First-principles data

trigonal Pd2Co3 (P3m1) by EAM (force field) → incompressibility 179 GPa
spodumene (AlLiSi2O6) by HSE → shortest interatomic distance 1.588 Å
monoclinic NbVO4 (C2/m), (110) surface, film thickness 3.7 Å by r²SCAN → surface energy per unit area 0.76 J m⁻²
NiPd4Ag3 (Fmmm) by r²SCAN → magnetization M 0.15 Bohr magnetons per atom